Formula & Symmetry & System & Method & DOS within ~0.4 eV of E$_F$ [states/eV per atom] \\
\hline
Nb$_5$SiAs$_2$ & C2/c, no. 15 & neutral point defect As$_{Si}$, periodic cell with 32 atoms & r²SCAN & 0.522 \\